Mo4Si2CN (#164) was studied in DFT (LDA) (remark: doubtful: it includes the strain energy of another functional's geometry), where its E_f equals -0.33 eV atom⁻¹.
ordered Sc0.5Ga0.125Al0.375N (#160) was studied in DFT-HSE06, where its E_f equals -1.48 eV atom⁻¹.
Within r2SCAN+D3(BJ)-ATM, FrScSe2 (R-3m) is found to have an E_f of -1.82 eV atom⁻¹.
Within r2SCAN+rVV10, ordered In0.75Al0.25As0.5Sb0.5 (#35) is found to have an E_f of -0.28 eV atom⁻¹.
CoAgSn4 (P4/mmm) was studied in PET-OMat-S (machine-learned potential), where its E_f equals 0.00 eV atom⁻¹.
Within SCAN, Be2Ge2BiSb3 (#5) (remark: doubtful: it includes the strain energy of another functional's geometry) is found to have an E_f of 0.09 eV atom⁻¹.
Within DFT-PBEsol, Ag3SO4F (#215) is found to have an E_f of -0.86 eV atom⁻¹.
ReMoSSe3 (#156) was studied in r2SCAN+D3(BJ), where its E_f equals -0.51 eV atom⁻¹.
Within DFT-PBEsol, FeCuS (#129) is found to have an E_f of -0.19 eV atom⁻¹.
BaCa3Ge8 (R32) was studied in PET-MAD-S 1.6 (machine-learned potential), where its E_f equals -0.44 eV atom⁻¹.
Within DFT-PBEsol, YInSe3 (#11) is found to have an E_f of -1.16 eV atom⁻¹.
Within DFT (LDA), IrCoNi2Si2 (#99) is found to have an E_f of -0.51 eV atom⁻¹.